Simulation summary

Compound; Symmetry; Theory; Net magnetic moment [μB/atom]
Li2CdSiTe4; No. 121; r2SCAN meta-GGA; 0.0
Sc2ZnS; P63/mmc; r2SCAN meta-GGA; 0.0